DFT results

r2SCAN ΔSCF on r2SCAN+rVV10 geometries gives a Cl atom (in Cl4W; bonded to W, and to 2 Ru of the surface) of reacted WCl6 (split into Cl4W (on Al and Ru) and 2 × Cl (on Al and Ru)) on clean RuAl(110) surface (adsorbed at an areal density of 1.00/nm²) (remark: its lab check passed, but had no case like this; other products may be lower) a Cl 2p3/2 BE (vs. EF, one-point calibration to experiment) of 198.57 eV. r2SCAN ΔSCF on r2SCAN+rVV10 geometries predicts that a Cl atom (bonded to Ga of the surface; accepting an H bond from O) of reacted TaCl5 (split into Cl4Ta (on In and O) and Cl (on Ga)) on am-InGaZnO4 with a surface OH concentration of 6.9 per nm² (adsorbed at an areal density of 0.86/nm²) (remark: its lab check passed, but had no case like this; one small patch, and a learned potential made the glass; the surface is metastable, as it has a lower form; other products may be lower) has a Cl 2p3/2 core-electron binding energy (CEBE) from the adsorbate-free substrate's vacuum level on a scale anchored to one measured line of 202.89 eV. PBEsol ΔSCF on r2SCAN+rVV10 geometries gives a Cl atom (in Cl4Ta; bonded to Ta) of the adsorbed product of the step O-H* + TaCl5 → O-TaCl4* + HCl on OH-terminated α-cristobalite SiO2(101) bearing 4.9 single Si–OH groups per square nanometer (adsorbed at an areal density of 0.61/nm²) (remark: its lab check passed, but had no case like this; the product may have lower forms) a Cl 2p3/2 core-electron binding energy (CEBE) from the adsorbate-free substrate's vacuum level on a scale anchored to one measured line of 205.34 eV. r2SCAN ΔSCF on r2SCAN+rVV10 geometries predicts that a Cl atom (in Cl2Si; bonded to Si) of reacted Si2Cl6 (split into Cl2Si (on Ir and O), Cl3OSi (with O from the slab, on Ir) and Cl (on Ir)) on 0.25 ML O(fcc)/Ir(111)-(2×2) (adsorbed at an areal density of 0.98/nm²) (remark: its lab check passed, but had no case like this; other products may be lower) has a Cl 2p3/2 BE (vs. EF, one-point calibration to experiment) of 198.74 eV. r2SCAN ΔSCF on r2SCAN+rVV10 geometries predicts that a Cl atom (bonded to Al, and to Ru of the surface) of intact adsorbed AlMe2Cl on clean Ru(0001) (adsorbed at an areal density of 0.99/nm²) (remark: its lab check passed, but had no case like this; at best metastable, as a reacted form is lower) has a Cl 2p3/2 BE (vs. EF, one-point calibration to experiment) of 198.98 eV. PBEsol ΔSCF on r2SCAN+rVV10 geometries gives a Cl atom (bonded to Mo; accepting an H bond from O) of intact adsorbed MoOCl4 on hydroxylated (0001) surface of α-Al2O3 with a bridging OH density of 15.3 nm⁻² (adsorbed at an areal density of 0.73/nm²) (remark: its lab check passed, but had no case like this; a bond of the surface opens; less sure, as electrons probably drifted into a level that the hole pulls down) a Cl 2p3/2 core-electron binding energy (CEBE) from the adsorbate-free substrate's vacuum level on a scale anchored to one measured line of 202.31 eV. PBEsol ΔSCF on r2SCAN+rVV10 geometries predicts that a Cl atom (in ClMoO2; bonded to Mo) of the adsorbed product of the step O-H* + MoO2Cl2 → O-MoO2Cl* + HCl on dimerized (100) face of Si0.5Ge0.5, each dimer carrying OH on its silicon atom and H on its germanium atom, with the OH groups zigzagging from side to side along the row (adsorbed at an areal density of 0.82/nm²) (remark: its lab check passed, but had no case like this; one random arrangement of the alloy; the product may have lower forms; less sure, as electrons probably drifted into a level that the hole pulls down) has a Cl 2p3/2 core-electron binding energy (CEBE) from the adsorbate-free substrate's vacuum level on a scale anchored to one measured line of 204.24 eV. PBEsol ΔSCF on r2SCAN+rVV10 geometries predicts that a Cl atom (bonded to As; one of 2 alike) of intact adsorbed AsCl3 on clean Cu(111) (adsorbed at an areal density of 1.14/nm²) (remark: its lab check passed, but had no case like this; at best metastable, as a reacted form is lower) has a Cl 2p3/2 BE (vs. EF, one-point calibration to experiment) of 198.30 eV. r2SCAN ΔSCF on r2SCAN+rVV10 geometries predicts that a Cl atom (in AlCl; bonded to Al) of reacted AlCl3 (split into AlCl (on Co) and 2 × Cl (on Co)) on clean Co(0001) (adsorbed at an areal density of 1.19/nm²) (remark: its lab check passed, but had no case like this; other products may be lower) has a Cl 2p3/2 BE (vs. EF, one-point calibration to experiment) of 198.94 eV. HSE06 ΔSCF on r2SCAN+rVV10 geometries gives a Cl atom (in ClMoO2; bonded to Mo; accepting an H bond from O) of the adsorbed product of the step O-H* + MoO2Cl2 → O-MoO2Cl* + HCl on hydroxylated monoclinic HfO2 (001) facet with 7.6 μ-OH groups per nm² (adsorbed at an areal density of 0.95/nm²) (remark: its lab check passed, but had no case like this; the product may have lower forms) a Cl 2p3/2 core-electron binding energy (CEBE) from the adsorbate-free substrate's vacuum level on a scale anchored to one measured line of 203.73 eV. RPBE ΔSCF on r2SCAN+rVV10 geometries gives a Cl atom (in Cl3Hf; bonded to Hf, and to Mo of the surface) of the adsorbed product of the step HfCl4 → HfCl3* + Cl* on Mo(110)-(2×1) with 0.5 ML of O in threefold hollow sites (adsorbed at an areal density of 0.89/nm²) (remark: its lab check passed, but had no case like this; the product may have lower forms) a Cl 2p3/2 BE (vs. EF, one-point calibration to experiment) of 199.15 eV. r2SCAN ΔSCF on r2SCAN+rVV10 geometries gives a Cl atom (in Cl3Hf; bonded to Hf, and to Rh of the surface; one of 2 alike) of the adsorbed product of the step HfCl4 → HfCl3* + Cl* on clean Rh(111) (adsorbed at an areal density of 1.01/nm²) (remark: its lab check passed, but had no case like this; the product may have lower forms) a Cl 2p3/2 BE (vs. EF, one-point calibration to experiment) of 198.76 eV. PBEsol ΔSCF on r2SCAN+rVV10 geometries predicts that a Cl atom (in Cl2Si; bonded to Si, and to W of the surface) of reacted Si2Cl6 (split into ClSi (on W), Cl2Si (on W) and 3 × Cl (on W)) on clean W(110) (adsorbed at an areal density of 0.88/nm²) (remark: its lab check passed, but had no case like this; other products may be lower) has a Cl 2p3/2 BE (vs. EF, one-point calibration to experiment) of 198.67 eV. RPBE ΔSCF on r2SCAN+rVV10 geometries gives a Cl atom (in C3H7Cl2Si; bonded to Si, and to Ti of the surface; one of 2 alike) of reacted Si(nPr)Cl3 (split into C3H7Cl2Si (on Ti) and Cl (on Ti)) on bare TiN(100) (coverage 0.86 per nm²) (remark: its lab check passed, but had no case like this; other products may be lower) a Cl 2p3/2 BE (vs. EF, one-point calibration to experiment) of 199.76 eV. r2SCAN ΔSCF on r2SCAN+rVV10 geometries gives a Cl atom (bonded to Si of the surface; one of 3 alike) of reacted InCl3 (split into In (on Ni) and 3 × Cl (on Si)) on bare NiSi(010), in the setting Pnma, whose b is the shortest axis (coverage 0.89 per nm²) (remark: its lab check passed, but had no case like this; the thin slab distorts; the surface is metastable, as it has a lower form; other products may be lower) a Cl 2p3/2 BE (vs. EF, one-point calibration to experiment) of 198.87 eV. r2SCAN ΔSCF on r2SCAN+rVV10 geometries gives a Cl atom (in ClSn; bonded to Sn, and to Al of the surface) of reacted SnCl4 (split into Cl3Sn (on Al and Ni) and Cl (on Al and Ni)) on clean NiAl(110) surface (adsorbed at an areal density of 1.08/nm²) (remark: its lab check passed, but had no case like this; other products may be lower) a Cl 2p3/2 BE (vs. EF, one-point calibration to experiment) of 198.39 eV.